Relaxed structures from a DFT study of Sb on Al's site at the 1/2⟨110⟩ 60° dislocation in Al (Fm-3m)

They can include metastable forms and reference structures, such as a clean host or a free molecule. Learned potentials proposed many of the starting structures, and made any amorphous part.

The defect in the dipole's cell (Al629Sb), relaxed in PBEsol with the first 423 atoms held:
630
Lattice="43.3893 0 -0.7098 1.2841 27.7781 0.7352 0 0 8.5178" pbc="T T T"
Al 20.826 1.059 -0.305
Al 42.283 10.453 -0.291
Al 39.009 12.646 -0.262
Al 22.583 3.271 -0.233
Al 24.313 5.518 -0.17
Al 40.767 8.048 -0.192
Al 37.442 10.248 -0.186
Al 29.294 5.449 -0.14
Al 34.268 5.519 -0.109
Al 39.254 5.678 -0.104
Al 26.018 7.792 -0.125
Al 30.944 7.769 -0.119
Al 21.109 7.94 -0.125
Al 35.867 7.873 -0.133
Al 27.684 10.086 -0.096
Al 32.569 10.109 -0.125
Al 22.811 10.21 -0.08
Al 41.154 1.187 -0.003
Al 42.734 3.523 -0.03
Al 24.48 12.485 -0.044
Al 2.209 8.272 0.344
Al 3.698 10.674 0.251
Al 0.896 5.864 0.652
Al 2.873 1.386 0.794
Al 4.491 3.717 0.83
Al 44.328 24.488 0.819
Al 8.019 1.49 0.991
Al 42.991 15.171 1.014
Al 18.273 1.177 1.109
Al 13.153 1.408 1.09
Al 9.747 3.768 1.118
Al 6.125 5.994 1.135
Al 41.42 12.756 1.096
Al 20.053 3.373 1.179
Al 14.944 3.61 1.175
Al 21.814 5.596 1.242
Al 43.195 8.152 1.166
Al 39.868 10.345 1.187
Al 26.805 5.466 1.262
Al 31.78 5.468 1.298
Al 36.758 5.592 1.316
Al 16.768 5.804 1.251
Al 41.759 5.77 1.322
Al 11.492 6.012 1.274
Al 28.48 7.762 1.299
Al 33.406 7.808 1.298
Al 23.559 7.853 1.292
Al 18.676 8.045 1.302
Al 38.322 7.954 1.264
Al 13.914 8.303 1.338
Al 25.244 10.131 1.331
Al 30.127 10.079 1.312
Al 35.008 10.167 1.269
Al 40.196 3.424 1.367
Al 9.278 8.399 1.398
Al 20.391 10.314 1.353
Al 15.6 10.571 1.396
Al 22.07 12.585 1.393
Al 17.28 12.84 1.433
Al 10.841 10.766 1.463
Al 12.485 13.056 1.479
Al 18.94 15.113 1.468
Al 14.131 15.335 1.505
Al 9.285 15.421 1.545
Al 20.624 17.385 1.509
Al 15.8 17.611 1.541
Al 2.543 26.828 1.519
Al 4.59 8.361 1.597
Al 6.091 10.733 1.584
Al 7.673 13.087 1.55
Al 4.438 15.35 1.617
Al 1.169 17.57 1.647
Al 6.042 17.709 1.586
Al 10.927 17.733 1.557
Al 2.744 19.945 1.594
Al 17.502 19.881 1.586
Al 12.593 20.028 1.586
Al 7.667 20.05 1.58
Al 19.306 22.127 1.638
Al 4.342 22.299 1.57
Al 14.298 22.302 1.631
Al 9.317 22.37 1.6
Al 5.97 24.639 1.578
Al 7.621 26.969 1.622
Al 2.851 12.971 1.67
Al 21.102 24.333 1.704
Al 16.026 24.549 1.694
Al 10.992 24.67 1.651
Al 12.698 26.944 1.728
Al 1.298 10.569 1.763
Al 17.784 26.762 1.766
Al 1.9 3.621 2.147
Al 0.314 1.288 2.159
Al 3.465 5.945 2.217
Al 43.389 26.731 2.198
Al 5.437 1.463 2.298
Al 43.678 19.864 2.326
Al 7.12 3.751 2.441
Al 43.83 12.869 2.449
Al 20.826 1.059 2.534
Al 15.714 1.298 2.523
Al 10.59 1.477 2.476
Al 42.283 10.453 2.548
Al 22.583 3.271 2.606
Al 17.508 3.488 2.596
Al 12.357 3.721 2.583
Al 40.767 8.048 2.648
Al 39.009 12.646 2.577
Al 29.294 5.449 2.7
Al 24.312 5.518 2.669
Al 34.268 5.519 2.73
Al 19.304 5.694 2.663
Al 39.254 5.678 2.736
Al 14.176 5.92 2.684
Al 8.78 6.023 2.666
Al 26.018 7.792 2.714
Al 30.943 7.769 2.72
Al 21.109 7.94 2.714
Al 35.867 7.873 2.706
Al 16.274 8.166 2.736
Al 27.684 10.086 2.743
Al 32.569 10.109 2.714
Al 37.442 10.248 2.653
Al 41.154 1.187 2.837
Al 42.734 3.523 2.809
Al 11.592 8.408 2.785
Al 22.811 10.21 2.76
Al 17.988 10.436 2.791
Al 13.221 10.698 2.846
Al 24.48 12.485 2.796
Al 19.672 12.708 2.832
Al 6.946 8.365 2.88
Al 8.466 10.761 2.934
Al 14.886 12.964 2.875
Al 10.078 13.096 2.929
Al 21.332 14.981 2.868
Al 16.541 15.235 2.907
Al 11.711 15.399 2.942
Al 18.22 17.507 2.947
Al 5.264 13.044 3.023
Al 6.861 15.402 2.995
Al 3.602 17.651 3.031
Al 8.484 17.739 2.988
Al 13.367 17.689 2.969
Al 19.935 19.776 2.998
Al 5.204 20.01 3.003
Al 15.051 19.967 3.008
Al 10.131 20.057 3.002
Al 1.852 22.226 2.984
Al 6.83 22.35 3.002
Al 11.806 22.353 3.037
Al 3.457 24.572 2.968
Al 8.481 24.676 3.034
Al 5.082 26.911 2.983
Al 3.698 10.674 3.091
Al 2.017 15.271 3.087
Al 16.796 22.224 3.058
Al 18.557 24.448 3.121
Al 13.506 24.626 3.097
Al 10.161 26.978 3.105
Al 2.209 8.272 3.184
Al 20.337 26.644 3.191
Al 15.237 26.868 3.173
Al 0.896 5.864 3.491
Al 2.873 1.386 3.633
Al 4.491 3.717 3.669
Al 44.328 24.488 3.658
Al 8.019 1.49 3.83
Al 18.273 1.177 3.948
Al 13.153 1.408 3.929
Al 41.42 12.756 3.935
Al 42.991 15.171 3.853
Al 20.053 3.373 4.018
Al 14.944 3.61 4.014
Al 9.747 3.768 3.958
Al 6.125 5.994 3.974
Al 43.195 8.152 4.005
Al 39.868 10.345 4.027
Al 26.805 5.466 4.102
Al 31.78 5.468 4.137
Al 21.814 5.596 4.082
Al 16.768 5.804 4.09
Al 11.492 6.012 4.114
Al 28.48 7.762 4.138
Al 33.406 7.808 4.137
Al 23.559 7.853 4.131
Al 18.676 8.045 4.142
Al 38.322 7.954 4.104
Al 35.008 10.167 4.108
Al 40.196 3.424 4.206
Al 36.758 5.592 4.155
Al 41.759 5.77 4.161
Al 13.914 8.303 4.177
Al 9.278 8.399 4.238
Al 25.244 10.131 4.17
Al 30.127 10.079 4.152
Al 20.391 10.314 4.192
Al 15.6 10.571 4.235
Al 22.07 12.585 4.233
Al 10.841 10.766 4.302
Al 17.28 12.84 4.272
Al 12.485 13.056 4.318
Al 18.94 15.113 4.308
Al 14.131 15.335 4.344
Al 20.624 17.385 4.349
Al 4.59 8.361 4.436
Al 6.091 10.733 4.423
Al 7.673 13.087 4.389
Al 9.285 15.421 4.384
Al 15.8 17.611 4.38
Al 6.042 17.709 4.425
Al 10.927 17.733 4.397
Al 2.744 19.945 4.433
Al 17.502 19.881 4.426
Al 12.593 20.028 4.425
Al 7.667 20.05 4.419
Al 4.342 22.299 4.409
Al 9.317 22.37 4.44
Al 5.97 24.639 4.417
Al 2.543 26.828 4.358
Al 2.851 12.971 4.509
Al 4.438 15.35 4.456
Al 1.169 17.57 4.487
Al 19.306 22.127 4.477
Al 14.298 22.302 4.47
Al 21.102 24.333 4.543
Al 16.026 24.549 4.533
Al 10.992 24.67 4.49
Al 7.621 26.969 4.461
Al 1.298 10.569 4.602
Al 17.784 26.762 4.605
Al 12.698 26.944 4.567
Al 0.314 1.288 4.998
Al 1.9 3.621 4.986
Al 43.389 26.731 5.037
Al 5.437 1.463 5.137
Al 3.465 5.945 5.056
Al 43.678 19.864 5.165
Al 10.59 1.477 5.316
Al 7.12 3.751 5.281
Al 43.83 12.869 5.289
Al 20.826 1.059 5.374
Al 15.714 1.298 5.362
Al 22.583 3.271 5.445
Al 17.508 3.488 5.436
Al 12.357 3.721 5.422
Al 42.283 10.453 5.387
Al 39.009 12.646 5.417
Al 29.294 5.449 5.539
Al 24.312 5.518 5.508
Al 19.304 5.694 5.502
Al 14.176 5.92 5.523
Al 8.78 6.023 5.506
Al 35.867 7.873 5.545
Al 40.767 8.048 5.487
Al 37.442 10.248 5.493
Al 42.734 3.523 5.648
Al 34.268 5.519 5.57
Al 39.254 5.678 5.575
Al 26.018 7.792 5.553
Al 30.944 7.769 5.56
Al 21.109 7.94 5.553
Al 16.274 8.166 5.576
Al 11.592 8.408 5.624
Al 27.684 10.086 5.582
Al 32.569 10.109 5.554
Al 22.811 10.21 5.599
Al 17.988 10.436 5.63
Al 24.48 12.485 5.635
Al 41.154 1.187 5.676
Al 6.946 8.365 5.72
Al 13.221 10.698 5.685
Al 19.672 12.708 5.671
Al 14.886 12.964 5.714
Al 21.332 14.981 5.707
Al 16.541 15.235 5.746
Al 8.466 10.761 5.773
Al 10.078 13.096 5.768
Al 6.861 15.402 5.835
Al 11.711 15.399 5.781
Al 18.22 17.507 5.787
Al 8.484 17.739 5.827
Al 13.367 17.689 5.809
Al 19.935 19.776 5.837
Al 5.204 20.01 5.842
Al 15.051 19.967 5.847
Al 10.131 20.057 5.841
Al 1.852 22.226 5.823
Al 6.83 22.35 5.841
Al 3.457 24.572 5.807
Al 5.082 26.911 5.823
Al 3.698 10.674 5.93
Al 5.264 13.044 5.863
Al 2.017 15.271 5.926
Al 3.602 17.651 5.871
Al 16.796 22.224 5.897
Al 11.806 22.353 5.877
Al 13.506 24.626 5.936
Al 8.481 24.676 5.873
Al 10.161 26.978 5.945
Al 2.209 8.272 6.023
Al 18.557 24.448 5.96
Al 20.337 26.644 6.031
Al 15.237 26.868 6.012
Al 0.896 5.864 6.33
Al 2.873 1.386 6.472
Al 4.491 3.717 6.508
Al 44.328 24.488 6.497
Al 8.019 1.49 6.669
Al 42.991 15.171 6.692
Al 18.273 1.177 6.787
Al 13.153 1.408 6.769
Al 9.747 3.768 6.797
Al 6.125 5.994 6.814
Al 43.195 8.152 6.845
Al 41.42 12.756 6.775
Al 20.053 3.373 6.858
Al 14.944 3.61 6.853
Al 26.805 5.466 6.941
Al 21.814 5.596 6.921
Al 16.768 5.804 6.929
Al 38.322 7.954 6.943
Al 35.008 10.167 6.948
Al 39.868 10.345 6.866
Al 40.196 3.424 7.046
Al 31.78 5.468 6.976
Al 36.758 5.592 6.995
Al 41.759 5.77 7
Al 11.493 6.012 6.953
Al 28.48 7.762 6.977
Al 33.406 7.808 6.976
Al 23.559 7.853 6.971
Al 18.676 8.045 6.981
Al 13.914 8.303 7.016
Al 25.244 10.131 7.01
Al 30.127 10.079 6.991
Al 20.391 10.314 7.032
Al 9.278 8.399 7.077
Al 15.6 10.571 7.074
Al 10.841 10.766 7.142
Al 22.07 12.585 7.072
Al 17.28 12.84 7.112
Al 18.94 15.113 7.147
Al 7.673 13.087 7.228
Al 12.485 13.056 7.157
Al 14.131 15.335 7.183
Al 9.285 15.421 7.223
Al 20.624 17.385 7.188
Al 15.8 17.611 7.219
Al 10.927 17.733 7.236
Al 4.342 22.299 7.248
Al 2.543 26.828 7.197
Al 4.59 8.361 7.275
Al 6.091 10.733 7.262
Al 2.851 12.971 7.348
Al 4.438 15.35 7.295
Al 1.169 17.57 7.326
Al 6.042 17.709 7.265
Al 2.744 19.945 7.273
Al 17.502 19.881 7.265
Al 12.593 20.028 7.264
Al 7.667 20.05 7.258
Al 19.306 22.127 7.316
Al 14.298 22.302 7.31
Al 9.317 22.37 7.279
Al 5.97 24.639 7.256
Al 10.992 24.67 7.33
Al 7.621 26.969 7.301
Al 1.298 10.569 7.442
Al 21.102 24.333 7.382
Al 16.026 24.549 7.372
Al 17.784 26.762 7.445
Al 12.698 26.944 7.406
Al 0.314 1.288 7.838
Al 1.9 3.621 7.826
Al 3.465 5.945 7.895
Al 43.389 26.731 7.876
Al 5.437 1.463 7.977
Al 43.678 19.864 8.005
Al 7.12 3.751 8.12
Al 43.83 12.869 8.128
Al 15.714 1.298 8.202
Al 10.59 1.477 8.155
Al 17.508 3.488 8.275
Al 12.357 3.721 8.262
Al 19.304 5.694 8.341
Al 8.78 6.023 8.345
Al 14.176 5.92 8.362
Al 16.274 8.166 8.415
Al 11.592 8.408 8.464
Al 17.988 10.436 8.47
Al 13.221 10.698 8.524
Al 19.672 12.708 8.511
Al 21.332 14.981 8.546
Al 6.946 8.365 8.559
Al 8.466 10.761 8.613
Al 14.886 12.964 8.553
Al 10.078 13.096 8.607
Al 16.541 15.235 8.586
Al 11.711 15.399 8.621
Al 18.22 17.507 8.626
Al 13.367 17.689 8.648
Al 3.457 24.572 8.647
Al 5.264 13.044 8.702
Al 6.861 15.402 8.674
Al 3.602 17.651 8.71
Al 8.484 17.739 8.667
Al 19.935 19.776 8.677
Al 5.204 20.01 8.681
Al 15.051 19.967 8.687
Al 10.131 20.057 8.68
Al 1.852 22.226 8.663
Al 16.796 22.224 8.737
Al 6.83 22.35 8.681
Al 11.806 22.353 8.716
Al 8.481 24.676 8.713
Al 5.082 26.911 8.662
Al 2.017 15.271 8.766
Al 18.557 24.448 8.8
Al 13.506 24.626 8.776
Al 10.161 26.978 8.784
Al 20.337 26.644 8.87
Al 15.237 26.868 8.852
Al 25.903 0.888 -0.271
Al 27.616 3.154 -0.19
Al 34.179 12.459 -0.16
Al 30.983 0.83 -0.145
Al 32.636 3.174 -0.108
Al 37.669 3.333 -0.064
Al 29.324 12.389 -0.086
Al 30.943 14.7 -0.097
Al 36.07 0.999 -0.042
Al 26.125 14.766 -0.022
Al 26.943 21.813 0.173
Al 28.774 24.064 0.309
Al 23.64 24.222 0.278
Sb 32.419 21.879 0.402
Al 25.436 26.43 0.367
Al 30.556 26.33 0.469
Al 34.253 24.127 0.735
Al 35.763 26.452 0.705
Al 39.294 24.304 0.804
Al 40.85 26.637 0.764
Al 41.24 19.767 0.946
Al 37.785 21.952 0.865
Al 42.753 22.141 0.862
Al 39.723 17.365 1.043
Al 23.366 0.961 1.125
Al 38.178 14.948 1.138
Al 36.413 19.553 1.095
Al 28.437 0.849 1.192
Al 25.102 3.2 1.201
Al 36.597 12.543 1.212
Al 34.934 17.117 1.201
Al 33.514 0.895 1.339
Al 30.131 3.138 1.271
Al 35.146 3.242 1.34
Al 31.753 12.405 1.302
Al 33.36 14.746 1.268
Al 38.613 1.092 1.401
Al 26.897 12.416 1.357
Al 28.53 14.704 1.366
Al 23.726 14.86 1.424
Al 30.147 16.995 1.356
Al 25.399 17.133 1.449
Al 31.684 19.311 1.389
Al 27.062 19.415 1.497
Al 22.348 19.653 1.559
Al 29.519 21.768 1.587
Al 24.368 21.909 1.613
Al 26.198 24.122 1.712
Al 27.992 26.356 1.817
Al 22.884 26.532 1.775
Al 31.349 24.084 1.911
Al 33.148 26.318 2.04
Al 36.767 24.209 2.203
Al 41.81 24.396 2.235
Al 38.309 26.54 2.166
Al 35.277 21.854 2.257
Al 40.265 22.048 2.295
Al 42.137 17.471 2.404
Al 38.814 19.667 2.425
Al 40.583 15.06 2.493
Al 37.322 17.253 2.534
Al 25.901 0.892 2.567
Al 27.615 3.157 2.647
Al 35.771 14.838 2.625
Al 30.982 0.836 2.695
Al 32.636 3.175 2.733
Al 34.179 12.459 2.682
Al 30.944 14.702 2.745
Al 32.538 17.03 2.714
Al 34.036 19.432 2.66
Al 36.062 0.991 2.799
Al 37.667 3.331 2.775
Al 29.324 12.389 2.753
Al 26.126 14.765 2.818
Al 27.776 17.042 2.827
Al 23.016 17.255 2.902
Al 29.371 19.374 2.87
Al 24.721 19.528 2.952
Al 26.968 21.811 3.026
Al 21.818 22.013 3.049
Al 23.637 24.223 3.119
Al 28.771 24.048 3.166
Al 25.434 26.43 3.206
Al 32.593 21.84 3.28
Al 30.545 26.344 3.317
Al 35.737 26.43 3.542
Al 34.152 24.101 3.555
Al 39.281 24.299 3.65
Al 40.848 26.635 3.604
Al 37.752 21.956 3.71
Al 42.755 22.14 3.702
Al 41.239 19.767 3.785
Al 39.725 17.364 3.882
Al 36.404 19.559 3.94
Al 28.432 0.859 4.03
Al 23.365 0.963 3.964
Al 25.102 3.201 4.041
Al 38.178 14.948 3.976
Al 34.927 17.14 4.036
Al 30.13 3.139 4.113
Al 31.754 12.404 4.141
Al 36.599 12.542 4.051
Al 33.361 14.752 4.11
Al 33.517 0.895 4.178
Al 38.606 1.088 4.24
Al 35.147 3.243 4.18
Al 26.899 12.417 4.196
Al 28.533 14.711 4.205
Al 30.156 17.027 4.191
Al 31.686 19.434 4.205
Al 23.726 14.86 4.264
Al 25.396 17.13 4.289
Al 27.049 19.41 4.336
Al 22.347 19.651 4.399
Al 29.79 21.777 4.4
Al 24.363 21.904 4.452
Al 26.194 24.116 4.553
Al 22.885 26.532 4.615
Al 31.448 24.071 4.687
Al 27.98 26.361 4.653
Al 33.158 26.333 4.888
Al 36.707 24.191 5.042
Al 38.293 26.529 5.005
Al 35.172 21.86 5.091
Al 40.268 22.046 5.131
Al 41.813 24.396 5.073
Al 42.136 17.472 5.243
Al 40.583 15.059 5.332
Al 38.812 19.666 5.261
Al 25.899 0.89 5.407
Al 37.322 17.248 5.368
Al 30.984 0.837 5.538
Al 27.617 3.156 5.49
Al 34.18 12.457 5.519
Al 35.772 14.837 5.46
Al 32.534 17.059 5.539
Al 34.021 19.442 5.516
Al 36.057 0.983 5.636
Al 32.636 3.175 5.57
Al 37.666 3.329 5.616
Al 29.325 12.391 5.592
Al 30.945 14.711 5.581
Al 26.126 14.764 5.657
Al 27.776 17.044 5.666
Al 23.017 17.255 5.743
Al 29.364 19.382 5.695
Al 24.72 19.527 5.794
Al 27.017 21.813 5.848
Al 21.817 22.013 5.887
Al 32.372 21.798 5.989
Al 28.791 24.061 5.972
Al 23.638 24.223 5.958
Al 25.431 26.432 6.045
Al 30.544 26.357 6.131
Al 34.081 24.051 6.411
Al 35.716 26.409 6.385
Al 40.85 26.635 6.442
Al 37.758 21.953 6.534
Al 42.755 22.14 6.54
Al 39.286 24.3 6.48
Al 41.24 19.766 6.625
Al 39.724 17.362 6.72
Al 23.367 0.962 6.804
Al 38.178 14.948 6.816
Al 36.416 19.541 6.766
Al 28.437 0.85 6.875
Al 25.102 3.201 6.881
Al 36.598 12.542 6.89
Al 33.36 14.754 6.941
Al 34.929 17.124 6.868
Al 33.513 0.891 7.015
Al 30.13 3.139 6.953
Al 35.146 3.24 7.018
Al 26.899 12.417 7.035
Al 31.753 12.407 6.979
Al 28.532 14.709 7.044
Al 30.152 17.016 7.028
Al 31.683 19.367 7.045
Al 38.61 1.092 7.078
Al 23.726 14.861 7.103
Al 25.398 17.133 7.129
Al 27.059 19.416 7.176
Al 22.348 19.654 7.239
Al 29.612 21.762 7.24
Al 24.372 21.908 7.283
Al 26.206 24.121 7.384
Al 31.324 24.1 7.472
Al 27.991 26.359 7.49
Al 22.886 26.532 7.454
Al 33.146 26.307 7.73
Al 38.308 26.539 7.839
Al 35.288 21.844 7.919
Al 36.76 24.209 7.874
Al 41.81 24.396 7.91
Al 40.264 22.045 7.969
Al 42.137 17.471 8.082
Al 38.816 19.661 8.1
Al 40.583 15.06 8.172
Al 37.323 17.247 8.21
Al 35.771 14.838 8.301
Al 34.057 19.376 8.333
Al 32.535 17.027 8.382
Al 27.778 17.045 8.505
Al 29.38 19.37 8.546
Al 23.017 17.256 8.582
Al 24.724 19.531 8.633
Al 21.821 22.013 8.726
